Computed values

Crystal, Method, Remark, Result
"Au adatom on free-standing 1H-WS2 monolayer with a WS_6 vacancy, one W removed with all six nearest S", rev-vdW-DF2 on r²SCAN+rVV10 geometries, the same calculation in r2SCAN+rVV10 missed its lab check; the empty opening is metastable, "E_bind at the most favourable binding site, free-atom reference, positive when bound 6.10 eV; energy change from an adatom on the pristine sheet to the most stable site -5.28 eV"
single Ta atom on freestanding 1H-TaS2 monolayer with one S vacancy in the top S layer, r²SCAN+rVV10 on rev-vdW-DF2 geometries, "this method missed its lab check; noisy, as this method makes the sheet falsely magnetic", "E_bind at the most favourable binding site, free-atom reference, positive when bound 6.63 eV; saddle-point energy for permeation relative to the free atom -4.56 eV; energy change from an adatom on the pristine sheet to the most stable site 0.32 eV; relative energy of the pass-through transition state (zero: adatom on pristine sheet) 2.39 eV"